Within r2SCAN+SOC, W₈Ta₃Zr (space group P3m1) (remark: doubtful: it includes the strain energy of another functional's geometry) is found to have an energy of mixing from TaW2 and ZrW2 in the P63/mmc structure of 0.145 meV/atom.